Computed values

| formula | symmetry | theory | result |
|---|---|---|---|
| monoclinic GeP6Si2Zn3 | C2 | TASK | calculated lowest direct band-gap energy E_dir 1.431 eV |
| tetragonal intermetallic Mg6InAl | P4/mmm | PET-OMAD-S (machine-learned potential) | elastic constant C44 23.29 GPa; Poisson's ratio (Voigt–Reuss–Hill average) 0.279; polycrystalline longitudinal sound velocity 4.938 km/s; aggregate shear-wave velocity VS 2.736 km/s; elastic-constant Debye temperature TD 327.6 K |